First-principles data

Crystal; Case; Method; Remark; ¹⁷O QCC (C_Q) [MHz]
InGaZnO₄ in a low-density amorphous state at 5.24 g/cm³; "O atom (bonded to 1 In, 1 Ga and 1 Zn; 2.81 Å from the defect) at an O vacancy holding two H (charge 0; as two H on metals; the missing O was bonded to 1 In, 1 Ga and 1 Zn; nearest metals Ga at 1.7 Å, Zn at 1.8 Å, In at 2.7 Å, Zn at 2.8 Å and In at 3.5 Å)"; LAK on r2SCAN geometries; "such values missed their lab check; a learned potential made the glass"; 4.29